Simulation summary

cleavage of a bond to I in SiIN(C(CH3)(NCH3))(CH3)* forming SiN(C(CH3)(NCH3))(CH3)* and I* on CoSi(100) terminated by a mixed Co/Si layer was studied in rev-vdW-DF2, where its r(Si···I) of the scissile bond in the transition structure equals 3.20 Å, its imaginary frequency of the transition state (magnitude, rigid slab) equals 23 cm⁻¹, its q_Bader(ads) at the TS equals -0.21 e and its E_ZPE(TS) − E_ZPE(IS) equals -0.02 eV. Within rev-vdW-DF2, the reaction SiI3OC(CH3)(CHC(CH3)(O))* → SiI2OC(CH3)(CHC(CH3)(O))* + I* on Si-terminated PtSi(011) (axes b < a < c) (remark: the barrier may be too low, as DFT didn't follow the whole path) is found to have a r(Si···I) of the scissile bond in the transition structure of 2.77 Å, an imaginary frequency of the transition state (magnitude, rigid slab) of 39 cm⁻¹, a q_Bader(ads) at the TS of -1.58 e and an E_ZPE(TS) − E_ZPE(IS) of -0.03 eV. the reaction SiClI2* → SiClI* + I* on Si-terminated tetragonal WSi2(112) was studied in rev-vdW-DF2, where its r(Si···I) of the scissile bond in the transition structure equals 3.06 Å, its imaginary frequency of the transition state (magnitude, rigid slab) equals 29 cm⁻¹, its q_Bader(ads) at the TS equals -0.46 e and its E_ZPE(TS) − E_ZPE(IS) equals -0.02 eV. the reaction SiIN(CH3)2* → SiN(CH3)2* + I* on Si-terminated Mo3Si(110) was studied in rev-vdW-DF2, where its r(Si···I) of the scissile bond in the transition structure equals 3.22 Å, its imaginary frequency of the transition state (magnitude, rigid slab) equals 91 cm⁻¹, its q_Bader(ads) at the TS equals -0.28 e and its E_ZPE(TS) − E_ZPE(IS) equals -0.04 eV. Within rev-vdW-DF2, the reaction SiH2I2* → SiH2I* + I* on Si-terminated C54-TiSi2(111) (remark: it probably has a faster way to split) is found to have a r(Si···I) of the scissile bond in the transition structure of 2.80 Å, an imaginary frequency of the transition state (magnitude, rigid slab) of 86 cm⁻¹, a q_Bader(ads) at the TS of -0.21 e and an E_ZPE(TS) − E_ZPE(IS) of -0.03 eV. *SiClI → *SiCl + *I on CoSi2(111) (Si-terminated) was studied in rev-vdW-DF2 (remark: the saddle has no imaginary mode on a rigid slab), where its r(Si···I) of the scissile bond in the transition structure equals 3.36 Å, its q_Bader(ads) at the TS equals -0.16 e and its E_ZPE(TS) − E_ZPE(IS) equals -0.02 eV. cleavage of iodine from surface-bound SiFI3, with SiFI2 and I both staying adsorbed, on tetragonal MoSi2(112) terminated by silicon was studied in rev-vdW-DF2, where its r(Si···I) of the scissile bond in the transition structure equals 3.69 Å, its imaginary frequency of the transition state (magnitude, rigid slab) equals 21 cm⁻¹, its q_Bader(ads) at the TS equals -0.75 e and its E_ZPE(TS) − E_ZPE(IS) equals 0.00 eV. Within rev-vdW-DF2, *SiFI2 → *SiFI + *I on NbSi2(10-12) (Si-terminated) (remark: the saddle has no imaginary mode on a rigid slab; the barrier may be too low, as DFT didn't follow the whole path) is found to have a r(Si···I) of the scissile bond in the transition structure of 3.12 Å, a q_Bader(ads) at the TS of -0.76 e and an E_ZPE(TS) − E_ZPE(IS) of -0.01 eV. SiI* + H* → HI* + Si* on an Ni/Si-terminated NiSi(111) slab was studied in rev-vdW-DF2, where its r(Si···I) of the scissile bond in the transition structure equals 3.29 Å, its forming I-H bond distance at the TS equals 1.79 Å, its imaginary frequency of the transition state (magnitude, rigid slab) equals 53 cm⁻¹, its q_Bader(ads) at the TS equals -0.05 e and its E_ZPE(TS) − E_ZPE(IS) equals -0.10 eV. the reaction SiClI2* → SiClI* + I* on Ru/Si-terminated CsCl-type RuSi(110) was studied in rev-vdW-DF2, where its r(Si···I) of the scissile bond in the transition structure equals 3.27 Å, its imaginary frequency of the transition state (magnitude, rigid slab) equals 10 cm⁻¹, its q_Bader(ads) at the TS equals -0.06 e and its E_ZPE(TS) − E_ZPE(IS) equals -0.01 eV. Within rev-vdW-DF2, the surface reaction cyclo[C(CH2CH3)(SiI2)CHCHCHCH]* → cyclo[C(CH2CH3)(SiI)CHCHCHCH]* + I* over the Si-terminated (111) plane of NiSi2 is found to have a r(Si···I) of the scissile bond in the transition structure of 3.34 Å, an imaginary frequency of the transition state (magnitude, rigid slab) of 81 cm⁻¹, a q_Bader(ads) at the TS of -1.46 e and an E_ZPE(TS) − E_ZPE(IS) of -0.02 eV.